Q: What does HSE06-D3(BJ)//r2SCAN+rVV10 give for the reaction Ru(dmbd)(CO)3 → RuC9H10O3* (in which the surface's O-H bond parts; Ru(dmbd)(CO)3 = tricarbonyl(2,3-dimethylbutadiene)ruthenium) on m-HfO2(-111) with surface hydroxyls present as bridging OH (2.3 nm⁻²) and terminal OH (2.3 nm⁻²) (in-plane cell area 1.31 nm²) (remark: not checked against measurements)?
A: The reaction energy (from the separated reactants to the adsorbed products) is -1.05 eV.